First-principles data

- trigonal TaNbCN in P3m1, #156, (11-20) surface, 6.0 Å film: rev-vdW-DF2 (remark: doubtful: it includes the strain energy of another functional's geometry) surface formation energy 3.14 J m⁻²
- cubic MnAu2Zn in Fm-3m, #225, (110) surface, 8.9 Å film: PBEsol (remark: doubtful) spin polarisation near the Fermi level -20.97 %
- NbMo2Se6, sheet: HISS (remark: doubtful) calculated largest eigenvalue gap in the neighborhood of the Fermi level 0.808 eV
- Bi2Se3O10 in C2/c, In substituting for Se (4-fold site), 1 in 6: MACE-MPA-0+D3(BJ) (machine-learned potential) substitutional energy 0.21 eV